Computed values

Task: estimate the DFT-PBEsol result for a (11-20)-oriented MgNiO₂ surface (space group R-3m) (slab thickness = 6.0 Å).
Answer: ⟨dNN⟩ 1.994 Å, distance between the top and bottom atomic planes of the slab 4.310 Å and shortest interatomic contact 1.961 Å

Task: estimate the DFT-PBEsol result for the (11-20) surface of MgBi (space group P-6m2) (7.3 Å film).
Answer: N(E) within ~0.2 eV of EF 0.395 states/eV per atom

In experiments on bulk SiO2 (amorphous), the band gap is 8.9 eV (approximate).
Task: estimate the MS2 result for a (1 0 0)-oriented α-cristobalite silicon(IV) oxide surface (slab thickness = 10.1 Å).
Answer: computed band-gap energy 2.8 eV

Task: estimate the optB88-vdW result for a 2D form of ZrSnS₄ (space group P2/m) (thickness 1 layer).
Answer: enthalpy of formation -1.0 eV per atom

Task: estimate the SCAN result for a (11-20)-oriented ScGaN₂ surface (space group P3m1) (slab thickness = 5.1 Å) (remark: doubtful: it includes the strain energy of another functional's geometry).
Answer: E_surf 1.6 J m⁻²

Task: estimate the DFT-r2SCAN result for a Ga substitutional on Cr (Ga_Cr) in rutile chromium(IV) oxide (substitution level 1/8).
Answer: N(E) within ~0.4 eV of EF 0.285 states/eV per atom, spin polarization near the Fermi level 99.92 %, total magnetic moment per cell 13 μ_B and maximum local spin moment 2.242 μ_B

Task: estimate the DFT-PBEsol result for Mg₂CeLa (space group Fm-3m).
Answer: net magnetization 0.2 μB per atom

Task: estimate the HSE06@PBE result for the (110) surface of chalcopyrite MgSiN2 (space group I-42d) (11.4 Å film).
Answer: electron affinity 2.2 eV